Simulation summary

crystal; space group; system; method; remark; result
SrSc₂In₃; P4/mmm; substitutional Cd impurity at the In site (14-fold site), 1-in-12 replacement; DFT (PBEsol); -; density of states within about 0.4 eV of the Fermi level 0.704 states/eV per atom
ordered HgS₀.₅Se₀.₅; P3m1; neutral Hg-site vacancy (next to 1 S and 3 Se), 36-atom supercell; DFT (PBEsol); -; computed gap between filled and empty levels 0.000 eV
GaAlAsSb(010) surface; Pmm2; t_film = 18.8 Å; HISS; -; ionization energy 5.31 eV
NiAgZn₄; C2/m; -; DFT (r2SCAN); -; density of states within about 0.2 eV of the Fermi level 0.291 states/eV per atom
CaRuFeSi₂; I-4m2; substitutional Ni impurity at the Fe site, 1-in-5 replacement; hybrid DFT (HSE06); -; "density of states within about 0.4 eV of the Fermi level 0.273 states/eV per atom; spin polarisation near the Fermi level 8.36 %; net spin moment of the cell 9.945 μB; largest spin moment on one atom 2.930 μB"
Rb4KH5; R-3m; (11-20) surface, 6.2 Å film; hybrid DFT (HSE06); -; electron affinity 0.85 eV
LiTlZnSe₂; C2/m; neutral Tl antisite on the Zn site, 30-atom cell, chemical potentials of the pure elements; DFT (PBEsol); doubtful; formation energy 1.40 eV
Pt₃Ag₂(10-11) surface; P-3m1; t_film = 9.4 Å; DFT (PBEsol); -; surface energy 1.75 J/m2
Al₄GaP₃As₂(010) surface; Cm; t_film = 7.8 Å; DFT (r2SCAN); -; electron affinity 4.12 eV
Y₈FeGa₂(110) surface; C2/m; t_film = 14.3 Å; r2SCAN+rVV10; -; work function 3.21 eV
Ga₂SiO₅; Cmcm; substitutional Ni impurity at the Ga site, doped with 25% nickel; hybrid DFT (HSE06); -; "computed gap between filled and empty levels 1.900 eV; net spin moment of the cell 1 μB; largest spin moment on one atom 0.875 μB"
Cu3Au-type MnPt₃; -; substitutional Fe impurity at the Mn site, 1-in-8 replacement; hybrid DFT (HSE06); doubtful; density of states within about 0.4 eV of the Fermi level 0.474 states/eV per atom
MgCdZn₆Se₈; P-4m2; neutral Zn-site vacancy (site 1 of 2), 32-atom cell, chemical potentials of the pure elements; DFT (PBEsol); -; formation energy 3.32 eV
Cu₅NiSb₂; I4/mmm; -; SG4; -; "density of states within about 0.4 eV of the Fermi level 0.382 states/eV per atom; energy of mixing from Ni3Sb and Cu3Sb in the Pm-3m structure 2.033 meV/atom"
AuIn; Cmcm; -; DFT (r2SCAN); -; "lattice constant a 3.710 Å; lattice constant b 10.75 Å; lattice constant c 4.231 Å; density 12.27 g/cm³; mean distance to the nearest neighbour 2.812 Å; shortest distance between two atoms 2.812 Å"
MgCd₂HgS₄; P3m1; neutral Mg-site vacancy, 32-atom cell, chemical potentials of the pure elements; rSCAN; doubtful: it includes the strain energy of another functional's geometry; formation energy 6.16 eV